Computed values

According to PBEsol (partly with r²SCAN force constants) + T-matrix and Boltzmann transport, Sn replacing Si in β-silicon nitride (charge -2, Sn relaxed off the site, like an interstitial beside a vacancy, no free-carrier scattering, 1e20 defects/cm³, averaged over directions) (remark: the same calculation in r2SCAN missed its lab check on dopants that give free carriers; the defect's scattering is probably a little low; this method makes the pure crystal's conductivity far too high) has an excess thermal resistivity at 300 K of 13 m K/kW.